amorphous In-Ga-Zn oxide (In:Ga:Zn = 3:1:2), O atom (of a hydroxyl; neighbours Zn at 1.92 Å (which has 4 O), Zn at 2.03 Å (5 O), Zn at 2.15 Å (4 O); H at 0.973 Å; 0.97 Å from the defect) at interstitial H (charge +1; as a hydroxyl; nearest metals Zn at 2.4 Å, Zn at 2.5 Å, Zn at 2.7 Å, Zn at 2.8 Å and Ga at 3.1 Å) | r2SCAN ΔSCF (remark: a learned potential made the glass; without the cell's charged background, about 0.2 eV higher per unit of positive charge) | oxygen 1s core-level binding energy minus its mean value in the film without defects: 1.84 eV
(La, N) co-substituted perovskite BaZrO$_{3}$ (1 La on Ba sites and 1 N on O sites per 8 formula units), most favorable arrangement found, cell and ions relaxed, space group C2, pseudo-cubic axes with a ≤ b ≤ c, monodomain fixed-strain response at 0 K | r2SCAN+rVV10 with PBEsol's Born charges and ε∞ (remark: this method missed its lab check; a very soft mode makes the permittivity uncertain along one axis; functionals disagree on whether it's polar) | lowest eigenvalue of ε(0): 45.9 | intermediate principal value of the static permittivity tensor: 50.1 | largest principal zero-frequency dielectric constant: 82.5
HfO$_{2}$ (Pca2$_{1}$, #29), Y$_\text{Hf}$–C$_\text{O}$ center, lowest-energy structure taken separately for each charge | HSE06 (remark: the supercell may bias an open shell's anisotropy; its two charges lie on unlike sites or axes; a charge isn't stable at this strain; not checked against measurements) | CTL (0/-1) referenced to the valence band edge, -2% in-plane biaxial strain on (001): 2.724 eV | CTL (0/-1) referenced to the valence band edge at -1% strain, uniaxial loading along [100]: 3.266 eV
BP (F-43m) with O on 3.12% of the P sites (1.3×10²¹ cm⁻³), periodic array of neutral dopants, at the undoped r2SCAN lattice, site symmetry 3m, no spin-orbit coupling | LAK on r2SCAN geometries (remark: not checked against measurements; other states lie between the host-like edges) | calculated occupied–unoccupied gap of the doped cell on the sampled k-grid: 0.715 eV
bare Rh(111), Co atom (in C5H5Co; bonded to 5 C, and to 3 Rh of the surface) of the adsorbed product of the step Co(C5H5)(CO)* → Co(C5H5)* + CO* (earlier: CoCp(CO)2 dissociates at its bond to CO), coverage 1.01 per nm² | PBEsol ΔSCF on r2SCAN+rVV10 geometries (remark: its lab check passed, but had no case like this; may be in another magnetic state; its calibration, in a metal, may not carry over; the product may have lower forms; less sure for a transition metal in a compound) | Co 2p3/2 BE (vs. E$_{F}$, one-point calibration to experiment): 778.36 eV
bare Ru(10-10), ordered monolayer of the phosphonic acid C12H27O3P (R-PO(OH)2 → RPO3H* + ½ H2, R = dodecyl), 4.36 molecules per nm², 1 per cell | BEEF-vdW on rev-vdW-DF2 geometries (remark: not checked against measurements) | energy change per molecule on reaction of the gas with the uncoated surface (negative if energy is released): -2.78 eV | work function of the surface without the monolayer: 4.96 eV
H$_{2}$O$_{2}$* dissociation to OOH* and H* on the Ir(111) surface at a Cp precoverage of 1.9 nm⁻², surface cell area 1.61 nm² | r2SCAN+rVV10//rev-vdW-DF2 (remark: the same calculation in rev-vdW-DF2 missed its lab check on clean surfaces' barriers; the layer has a lower arrangement that the search missed) | activation energy from the adsorbed reactant: 0.47 eV
Si on Hf's site near the interface of monoclinic HfO2(001) on amorphous SiO2, m-HfO$_{2}$, 1.3 Å from interface 1, 7×O coordination | TASK (remark: one site in one model; the same calculation in HSE06 missed its lab check) | (0/-2) charge transition level above the VBM of monoclinic HfO$_{2}$: 4.98 eV
a-In-Ga-O (cation ratio In:Ga = 1:1), Ga atom (bonded to 4 O; 3.60 Å from the defect) at an O vacancy with one H 2.1 Å away (charge -1; as H on metal; the missing O was bonded to 3 Ga; the metals nearest to the vacant site are Ga at 1.7 Å, In at 1.7 Å, Ga at 2.7 Å, Ga at 3.3 Å and Ga at 3.4 Å) | r2SCAN (remark: not checked against measurements; a learned potential made the glass; metals trap two of the electrons, and in HSE06 such forms are almost never as stable as charge +1; includes a lasting rearrangement of the glass; without the cell's charged background, about 0.2 eV higher per unit of positive charge; with the core hole its sign may differ) | initial-state gallium 1s core-electron binding energy minus its mean value in the film without defects: 0.48 eV | initial-state Ga 1s core-level binding energy shift relative to the same atom in the defect-free structure: 0.34 eV
Pd substituting for one Ti atom at a depth of 0.4 Å in Si/Ti-terminated TiSi(210), in the b < c < a setting | r2SCAN+rVV10 on rescaled rev-vdW-DF2 geometries (remark: the same calculation in rev-vdW-DF2 missed its lab check on pure metals) | E$_{f}$(Pd_Ti) with respect to solid Pd and Ti: 0.36 eV | seg. energy (ref. like site at depth 5.1 Å, negative favors this site): -1.57 eV
cubic Y2O3 (Ia-3), Co on Y's site, charge +2, spin 3, on the Y site with 6 O at a mean 2.28 Å, about C1 symmetry, nucleus: O with 1 Co at 1.85 Å and 3 Y at 2.41 to 2.48 Å, 1.85 Å from the atom with the most spin | HSE06 (remark: a lower, rearranged state exists) | ¹⁷O HFC principal value A$_{ii}$ (lowest in magnitude): -8.89 MHz | principal component of A(¹⁷O) with the second-largest magnitude: -11.5 MHz | ¹⁷O A-tensor eigenvalue of largest magnitude: -19.6 MHz | core contribution to the ¹⁷O Fermi contact term: 9.09 MHz
SiH$_{3}$N(CH$_{3}$)$_{2}$* on Si-terminated NbSi$_{2}$(10$\bar{1}$2) precovered by CH$_{3}$O* at 3.9 nm⁻², surface cell area 1.53 nm² | rev-vdW-DF2 (remark: this method missed its lab check on clean surfaces; an adsorbed state may be short-lived; it may split as it lands) | coverage-induced change in adsorption energy from the clean surface (positive if weaker): 0.52 eV